Computed values

At the r2SCAN level, a regular Si-O bond near the interface of SiO2 on GaN(1-100) (1.3 Å into the amorphous SiO2 from interface 1, total charge 0, reaction: Si-O + H2 → Si-H + H-O) (remark: one path at one site in one model; not checked against measurements) shows an Ea,fwd of 2.90 eV, a reverse activation energy of 1.35 eV and an energy of the final state relative to the initial state of 1.55 eV.
At the HSE06 level, regular Si–Si bond near the Si(001)/Si4O5N2 interface (0.1 Å into the amorphous Si4O5N2 from interface 2, total charge +1, reaction: Si-H-Si → Si-Si + H on a nearby anion) (remark: one path at one site in one model; an end point may not be fully relaxed; more than one step, with one saddle converged; the path dips below its start; not checked against measurements) shows an Ea,fwd of 1.03 eV.
At the LC-ωPBE level, a threefold-coordinated Si atom (O_3≡Si•) near the interface of SiO2 on Si(001) (model 4) (3.3 Å into the amorphous SiO2 from interface 1, total charge 0, reaction: Si• + H2 → Si-H + H) (remark: one path at one site in one model; the same calculation in HSE06 missed its lab check) shows an Ea,fwd of 0.56 eV.
At the r2SCAN+rVV10 level, near-interface oxygen vacancy in a-Al2O3/a-InGa3Zn2O8 (0.3 Å into the amorphous InGa3Zn2O8 from interface 1, total charge 0, reaction: the O vacancy + H2 → 2 H on its cations) (remark: one path at one site in one model; not checked against measurements) shows an Ea,fwd of 1.40 eV.
According to r2SCAN+rVV10, •Si≡(Ge,O,Si) dangling bond near the interface of the HfO2/SiO2/Si0.75Ge0.25(001) stack with the Si0.75Ge0.25 strained to Si (0.6 Å into the Si0.75Ge0.25 from interface 1, the upper (001) face of Si0.75Ge0.25 against SiO2, total charge 0, reaction: Si-H + H′2 → Si-H′ + HH′) (remark: one path at one site in one model; more than one step, with one saddle converged; the same calculation in HSE06 missed its lab check) has an Ea,fwd of 1.80 eV and a reverse activation energy of 2.15 eV.
According to HISS, a near-interface Ga dangling bond backed by three N, Si3N4 on the polar faces of GaN (0.6 Å into the GaN from interface 1, the Ga face, (0001), of GaN against Si3N4, total charge 0, reaction: Ga-H → bare Ga + H on a nearby anion) (remark: one path at one site in one model; a route with other bond changes is lower; not checked against measurements) has an Ea,fwd of 2.93 eV and a reverse activation energy of 1.44 eV.
At the r2SCAN level, near-interface oxygen vacancy in a-HfO2/a-Al2O3 (5.0 Å into the amorphous Al2O3 from interface 1, total charge +1, reaction: H in the O vacancy → the vacancy + H on a nearby anion) (remark: one path at one site in one model; not checked against measurements) shows an Ea,fwd of 2.92 eV.
At the RPBE level, an unsaturated bond on a Si atom bonded to three O atoms, close to the interface of SiO2 on Si0.75Ge0.25(110) strained to match Si (4.3 Å into the amorphous SiO2 from interface 2, total charge 0, reaction: Si• + HF → Si-F + H) (remark: one path at one site in one model; not checked against measurements) shows an Ea,fwd of 0.68 eV, a reverse activation energy of 1.44 eV and an energy of the final state relative to the initial state of -0.76 eV.
According to HISS, near-interface oxygen vacancy in a-HfO2/a-In2O3 (5.4 Å into the amorphous HfO2 from interface 1, total charge +2, reaction: H in the O vacancy + H on a nearby anion → the vacancy + H2) (remark: one path at one site in one model; an end point may not be fully relaxed; may include a change elsewhere in the stack; more than one step, with one saddle converged; not checked against measurements) has an Ea,fwd of 1.33 eV and a reverse activation energy of 0.33 eV.
At the HSE06 level, a regular Si-O bond near the interface of nitrided SiO2 on 4H-SiC(11-20) (0.7 Å into the amorphous SiO2 from interface 1, total charge 0, reaction: Si-O + HF → Si-F + H-O) (remark: one path at one site in one model; an end point may not be fully relaxed; not checked against measurements) shows an Ea,fwd of 1.11 eV.
At the LC-ωPBE level, a near-interface As dangling bond back-bonded to one Al, one Ga and one In in Al2O3/As-terminated In0.5Ga0.5As(001) (1.0 Å into the In0.5Ga0.5As from interface 2, the lower As-terminated (001) face of In0.5Ga0.5As against Al2O3, total charge 0, reaction: As• + NH3 → As-NH2 + H) (remark: one path at one site in one model; the dangling bond's spin starts on another atom; the bonds that change differ from those named; the released atom ends up bonded, not free; not checked against measurements) shows an Ea,fwd of 1.10 eV, a reverse activation energy of 1.70 eV and an energy of the final state relative to the initial state of -0.60 eV.
At the HSE06 level, regular O site near the interface between amorphous InGaZn4O7 and amorphous HfO2 on top of it (1.8 Å into the amorphous InGaZn4O7 from interface 1, total charge +1, reaction: O-H → H on another O, sought towards the channel's middle) (remark: one path at one site in one model; not checked against measurements) shows an Ea,fwd of 0.32 eV, a reverse activation energy of 0.10 eV and an energy of the final state relative to the initial state of 0.22 eV.
At the r2SCAN level, regular O site near the interface between amorphous In3GaZn2O8 and amorphous HfO2 on top of it (2.8 Å into the amorphous In3GaZn2O8 from interface 2, total charge +1, reaction: O-H → H on another O, sought towards the channel's middle) (remark: one path at one site in one model; an end point may not be fully relaxed; the start is hardly a minimum; not checked against measurements) shows an Ea,fwd of 0.01 eV.
At the HISS level, regular O site near the interface between amorphous InGaZnO4 and amorphous Al2O3 on top of it (3.2 Å into the amorphous Al2O3 from interface 1, total charge +1, reaction: O-H → H on another O, sought towards the channel's middle) (remark: one path at one site in one model; not checked against measurements) shows an Ea,fwd of 0.81 eV.
According to r2SCAN, an O vacancy near the interface of amorphous SiO2 on amorphous InGaZnO4 (2.2 Å into the amorphous InGaZnO4 from interface 2, total charge +2, reaction: H in the O vacancy + H on a nearby anion → the vacancy + H2) (remark: one path at one site in one model; the reactants have a lower arrangement; not checked against measurements) has an Ea,fwd of 1.11 eV and an energy of the final state relative to the initial state of 1.02 eV.
At the r2SCAN level, a regular Si-N bond near the interface of Si3N4 on Si(001) (0.5 Å into the Si from interface 1, total charge 0, reaction: Si-N + H2O → Si-OH + H-N) (remark: one path at one site in one model; the start is hardly a minimum; not checked against measurements) shows an Ea,fwd of 0.01 eV and an energy of the final state relative to the initial state of -0.61 eV.